Calculated properties

wurtzite aluminum nitride, H interstitial next to a N monovacancy (H_i–V_N), charge -1, spin 1/2, about C1 symmetry, nucleus: Al with 4 N at 1.87 to 1.89 Å, 3.08 Å from the atom with the most spin by HSE06 (remark: the isotropic part lacks core polarization) -> principal ²⁷Al hyperfine value (smallest in size) 18.2 MHz, principal ²⁷Al hyperfine value (middle in size) 18.4 MHz, principal ²⁷Al hyperfine value (largest in size) 23.5 MHz
α-alumina (R-3c, no. 167), oxygen divacancy (VO–VO), charge -1, spin 1/2, about Ci symmetry, nucleus: Al with 5 O at 1.88 to 2.01 Å, 2.82 Å from the atom with the most spin, mean of 2 alike by HSE06 (remark: the isotropic part lacks core polarization) -> principal ²⁷Al hyperfine value (smallest in size) 433 MHz, principal ²⁷Al hyperfine value (middle in size) 433 MHz, principal ²⁷Al hyperfine value (largest in size) 476 MHz